Calculated properties

With r2SCAN meta-GGA, we obtain for the (105) surface of BaLa2Ta2N6 (I4/mmm) a surface energy γ of 0.95 J/m2.